We ran r2SCAN on a Zn atom (neighbours O at 1.94, 1.95 and 2.00 Å; nearest metal Ga at 2.94 Å; 2.58 Å from the defect) at an O vacancy (charge +1; the missing O was bonded to 2 Ga and 2 Zn; nearest metals Ga at 2.2 Å, Ga at 2.3 Å, Zn at 2.4 Å, Zn at 2.6 Å and Ga at 3.5 Å) in amorphous Ga-Zn-O with Ga:Zn = 2:1 (remark: a learned potential made the glass; this form is never the stable one in HSE06) and found that its site-projected s spin magnetisation (PAW sphere) is 0.018 electrons, its p-orbital spin population in the atom's PAW sphere is 0.022 electrons and its spin-up minus spin-down d occupation in the atom's PAW sphere is 0.014 electrons.
We ran LAK on r2SCAN geometries on a Zn atom (neighbours O at 1.87, 1.96, 2.01 and 2.08 Å; nearest metal Zn at 2.93 Å; 3.71 Å from the defect) at interstitial H (charge 0; as H on metal; nearest metals Zn at 1.7 Å, Zn at 1.7 Å, Zn at 2.8 Å, Zn at 3.0 Å and Zn at 3.1 Å) in amorphous In-Ga-Zn-O (In:Ga:Zn = 1:3:6) (remark: a learned potential made the glass; the structure isn't a minimum in HSE06; this form is never the stable one in HSE06) and found that its site-projected s spin magnetisation (PAW sphere) is -0.002 electrons, its p-orbital spin population in the atom's PAW sphere is -0.003 electrons and its spin-up minus spin-down d occupation in the atom's PAW sphere is 0.005 electrons.
We ran HSE06 on r2SCAN geometries on an O atom (neighbours Ga at 1.80 Å (which has 4 O), Ga at 1.92 Å (4 O), In at 2.24 Å (4 O); 1.96 Å from the defect) at an O vacancy (charge +1; the missing O was bonded to 1 In and 2 Ga; nearest metals In at 1.7 Å, Ga at 1.8 Å, Ga at 2.3 Å, Ga at 3.2 Å and Ga at 3.6 Å) in low-density a-InGaZnO4 (ρ = 4.75 g/cm³) (remark: a learned potential made the glass; this form is never the stable one in HSE06) and found that its site-projected s spin magnetisation (PAW sphere) is 0.006 electrons and its p-orbital spin population in the atom's PAW sphere is 0.041 electrons.
We ran HSE06 on r2SCAN geometries on an In atom (neighbours O at 2.07, 2.14, 2.24, 2.24, 2.26 and 2.33 Å; nearest metal In at 3.20 Å; 5.22 Å from the defect) at an O vacancy (charge +1; the missing O was bonded to 3 In; nearest metals In at 2.0 Å, In at 2.1 Å, In at 2.5 Å, In at 3.4 Å and In at 3.7 Å) in In2O3 in the amorphous state (remark: a learned potential made the glass; this form is never the stable one in HSE06) and found that its site-projected s spin magnetisation (PAW sphere) is 0.002 electrons, its p-orbital spin population in the atom's PAW sphere is 0.001 electrons and its spin-up minus spin-down d occupation in the atom's PAW sphere is 0.001 electrons.